Simulation summary

According to PBE+D3(BJ), Si_As in Al6AsP2Sb3 [Cm] (on 1 of 4 sublattice sites) (remark: doubtful: it includes the strain energy of another functional's geometry) has a substitution energy of 1.28 eV.
At the PBEsol+D3 level, B substituting for Si in stishovite (SiO2) [P42/mnm] (1 in 8) (remark: doubtful: it includes the strain energy of another functional's geometry) shows a substitution energy of 4.95 eV.
At the LDA level, Mn_Ag (site 2 of 3) in NaAgCl2 [P3m1] (on 1 of 9 sublattice sites) (remark: doubtful: it includes the strain energy of another functional's geometry) shows a substitution energy of 1.16 eV.
At the GGA-PBE level, Na_Cu in Cu2AlGaO4 [P-3m1] (on 1 of 8 sublattice sites) shows a substitution energy of -0.96 eV.
At the GGA-PBEsol level, Au substituting for Rh in YRh2Si2 [I4/mmm] (1 in 10) shows a substitution energy of 1.68 eV.
According to PET-OMat-S (machine-learned potential), Ge_P in Ag5PS4Cl2 [Amm2] (on 1 of 4 sublattice sites) has a substitution energy of -0.02 eV.
At the r²SCAN level, In_Si (next to 2 Ge and 2 Si) in SiGe [I-4m2] (on 1 of 15 sublattice sites) shows a substitution energy of 0.97 eV.
According to PBE+D3(BJ), Si_P in Pd3P2S8 (palladium thiophosphate) [P-3m1] (on 1 of 4 sublattice sites) has a substitution energy of -0.07 eV.